DFT results

Task: estimate the DFT (PBEsol) result for perovskite SrZrO3 with 1 Zr vacancy and 2 O vacancies in 8 formula units (lowest arrangement found, stress-free, space group P1) (remark: not checked against measurements; the perovskite cell is partly reconstructed).
Answer: lowest zone-center optical phonon (37-atom cell, no LO-TO splitting) 58 cm-1 and highest zone-center optical phonon (37-atom cell, no LO-TO splitting) 771 cm-1

Q: What does DFT (PBEsol) give for (Y, P) co-doped anatase TiO2 (1 Y_Ti + 1 P_Ti in 16 f.u.) (unstressed, most stable arrangement identified, Pm space group) (remark: not checked against measurements)?
A: The lowest zone-center optical phonon (48-atom cell, no LO-TO splitting) is 47 cm-1 and the highest zone-center optical phonon (48-atom cell, no LO-TO splitting) is 982 cm-1.

Q: What does DFT (PBEsol) give for rocksalt CaO with 4 Ca replaced by Ba in a supercell of 16 formula units (SQS, no configurational averaging, zero stress, space group: P1) (remark: not checked against measurements)?
A: The lowest zone-center optical phonon (32-atom cell, no LO-TO splitting) is 76 cm-1 and the highest zone-center optical phonon (32-atom cell, no LO-TO splitting) is 489 cm-1.

Q: What does DFT (PBEsol) give for the perovskite phase of RbNbO3 (stress-free, space group Amm2) (remark: not checked against measurements; the perovskite cell is probably only metastable; one mode may be slightly unstable)?
A: The lowest zone-center optical phonon (20-atom cell, no LO-TO splitting) is 41 cm-1 and the highest zone-center optical phonon (20-atom cell, no LO-TO splitting) is 855 cm-1.